| crystal | space group | system | method | remark | result | expt. |
|---|---|---|---|---|---|---|
| YScTaNbO8 | P2 | -1.2% uniaxial strain along [001] | PET-OMat-S (machine-learned potential) | - | total energy per atom referenced to zero strain 1.119 meV/atom; σ (uniaxial, tension positive) -2.375 GPa | - |
| spinel MnRh2O4 | - | (001) biaxial strain, ε = +2.4% | PBEsol | - | calculated band gap E_g 0.45 eV | - |
| W | Im-3m | - | PBEsol | - | compression modulus 326 GPa | bulk modulus 323.2 GPa (298 K, isothermal) |
| MoSeS | P-3m1 | (0001) biaxial strain, ε = +1.2% | GFN1-xTB (tight binding) | doubtful: it relaxed to a cell whose proportions differ from the given one's by over 8% | total energy per atom referenced to zero strain 2.861 meV/atom; mean in-plane stress σ_∥ (positive = tensile) 1.947 GPa | - |
| Hf2AgCd | P4mm | (001) biaxial strain, ε = -1.5% | PBE | - | cell volume per atom 20.7 A^3/atom | - |
| ordered Ge0.125Si0.875 | Pm | +1.5% [010]/[100] shear strain | GFN1-xTB (tight binding) | - | wavenumber of the lowest-lying optical phonon at the Brillouin zone centre (negative if imaginary) 73.92 cm-1 | - |
| ordered In0.5Sc0.5N | P3m1 | - | PBEsol | - | cell volume per atom 14.8 A^3/atom | - |
| RhCo | P-6m2 | +1.2% biaxial strain in the (10-10) plane | rSCAN | - | net magnetic moment μ 1.36 μ_B/atom | - |
| Rb4PdPtC4 | C2/m | +3% [010]/[100] shear strain | PBEsol | doubtful | electron effective mass 0.35 m_e | - |
| Al2B2N3Sb | P-6m2 | - | LDA | - | calculated band gap E_g 0.00 eV | - |
| H4PF | P63mc | - | PBE | - | wavenumber of the lowest-lying optical phonon at the Brillouin zone centre (negative if imaginary) 39.10 cm-1; mean electronic dielectric constant ε_∞ 2.081; n_∞ (orientational average) 1.442; linear birefringence (e-ray index minus o-ray index) -0.003 | - |
| hexagonal-diamond Ge | - | uniaxial [11-20] strain of -0.75% | GFN1-xTB (tight binding) | - | wavenumber of the lowest-lying optical phonon at the Brillouin zone centre (negative if imaginary) 48.76 cm-1 | - |